rhombohedral Sb2Te3, Sc_Sb defect by r²SCAN+rVV10 => Bader charge of the Sc atom (defect charge 0) 1.66 e
gas-phase dissociation BH(iPr)2 → B(iPr)2 + H by B2GP-PLYP-D3(BJ)//ωB97X-D3(BJ) (remark: not checked against measurements) => bond dissociation energy at 0 K 4.35 eV
α-cristobalite SiO2(101) with 4.9 single silanols per nm², N atom (in C9H17N2O3Ti; bonded to 2 C and Ti; one of 2 alike) of the adsorbed product of the step O-Ti(C5H5)(NMe2)2* + O3 → O-Ti(NMe2)2(C5H5O3)* (earlier: TiCp(NMe2)3 binds at O-H and loses NMe2 as HNMe2), coverage 0.61 per nm² by r²SCAN ΔSCF on r²SCAN+rVV10 geometries (remark: not checked against measurements; the product may have lower forms) => core-level N 1s binding-energy shift (relative to N bonded to 2 C and Ti in gaseous TiCp(NMe2)3) 0.98 eV, initial-state part of the N 1s shift (relative to N bonded to 2 C and Ti in gaseous TiCp(NMe2)3) 1.49 eV, final-state (screening) part of the N 1s shift (relative to N bonded to 2 C and Ti in gaseous TiCp(NMe2)3) -0.51 eV
H–Si(100)(2×1) with one Si–H bond per dimer atom, band of the C-C stretch of CH3 bonded to C (mixed with the rock of CH3 bonded to C; the higher in wavenumber of 2 such; one mode per cell) at the reacting site after the step Si-H* + Ru(EtCp)(dmpd) → Si-Ru(EtCp)* + Hdmpd (dmpd = 2,4-dimethylpentadienyl), 1.2 nm² surface cell by PBEsol (remark: the product may have lower forms) => harmonic wavenumber 1053 cm-1
gaseous Si(NEt2)(OMe)2, name: (diethylamido)dimethoxosilicon by binary-encounter-Bethe (BEB) theory on G0W0 levels//ωB97X-D3(BJ) (remark: not checked against measurements) => electron-impact ionization rate coefficient (Maxwellian electrons, kT = 2 eV) 8e-16 m³/s, electron-impact ionization rate coefficient (Maxwellian electrons, kT = 3 eV) 5.6e-15 m³/s, electron-impact ionization rate coefficient (Maxwellian electrons, kT = 5 eV) 3.5e-14 m³/s, electron-impact ionization rate coefficient (Maxwellian electrons, kT = 10 eV) 1.8e-13 m³/s
[Te(H2PO4)(OH)3] (solvent: water), seesaw, singlet, ligand bound by 1 phosphoryl O, protonated at phosphoryl O ×2; ligand, in any protonation state: phosphate by ωB97M-V/SMD//B3LYP-D4 with no outer waters => HOMO energy -10.899 eV, LUMO energy (may be a diffuse state) 0.134 eV, continuum solvation energy -212.5 kJ/mol, dipole moment 18.43 D
amorphous Ga-Zn oxide (Ga:Zn = 2:1), O atom (bonded to 3 Ga at 1.85 to 1.93 Å), defect-free, quenched sample 4 by LAK on r²SCAN geometries (remark: such values missed their lab check; a learned potential made the glass) => quadrupole coupling C_Q of ¹⁷O 4.76 MHz
rutile GeO2, Au_Ge defect, spin-polarized, total moment 1 μB at charge state 0 and 2 μB at charge state -1 by r2SCAN (remark: such energies were too low in their lab check) => vertical photoionization energy (electron release from charge -1) 1.58 eV, vertical emission energy if radiative (hole capture at charge -1) 0.92 eV